DFT results

* CsAg3SeS [#156]: r2SCAN+rVV10 electron DOS effective mass 0.82 mₑ, N_C (300 K) 1.9e+19 cm^-3, energy separation between the two lowest conduction bands 0.30 eV, hole effective mass 0.68 mₑ, valence-band density-of-states effective mass 1.1 mₑ, hole effective density of states (Nv) at 300 K 3e+19 cm^-3
* Li4Ce3Se8 [#166]: r2SCAN+rVV10 electron DOS effective mass 19 mₑ, N_C (300 K) 2.1e+21 cm^-3, energy separation between the two lowest conduction bands 0.01 eV, hole effective mass 1.2 mₑ, valence-band density-of-states effective mass 2.8 mₑ, hole effective density of states (Nv) at 300 K 1.2e+20 cm^-3